Simulation summary

According to r2SCAN ΔSCF on r2SCAN+rVV10 geometries, an O atom (bonded to H and C, and to Zn of the surface; donating an H bond to O) of intact adsorbed EtOH on bare amorphous InGaZnO4 substrate (coverage 0.86 per nm²) (remark: not checked against measurements; one small patch, and a learned potential made the glass) has a core-level O 1s binding-energy shift (relative to O bonded to H and C in gaseous EtOH) of 0.14 eV, an initial-state part of the O 1s shift (relative to O bonded to H and C in gaseous EtOH) of 2.23 eV and a final-state (screening) part of the O 1s shift (relative to O bonded to H and C in gaseous EtOH) of -2.09 eV.